Calculated properties

| Crystal | Case | Theory | Bader charge of the In atom [e] | Total Bader charge on the ligands [e] | In atom outward displacement [angstrom] | Shortest In–surface bond length [angstrom] | Number of surface bonds retained by the In atom |
|---|---|---|---|---|---|---|---|
| fluorinated bixbyite In2O3(111), with 3.4 F per nm² | top In atom (originally bonded to 3 O and 3 F) carrying 2 OiPr (the surface has 2 F fewer), 1.78 nm² cell | r2SCAN+rVV10 | 1.97 | -1.25 | 0.10 | 2.12 | 4 |